crystal; space group; case; functional; E_vac − E_VBM [eV]
hexagonal lanthanum chloride; -; (0001)-oriented surface, 4.3 Å thick film; GGA-PBE; 8.35
rock-salt lead selenide; Fm-3m, no. 225; (001)-oriented surface, 15.3 Å thick film; r²SCAN; 4.52
InGaSb2; P3m1; (11-20) surface, 8.9 Å film; PBE+D3(BJ); 4.74
Be2CaAs2; P-3m1, no. 164; (11-20)-oriented surface, 9.5 Å thick film; HSE; 4.32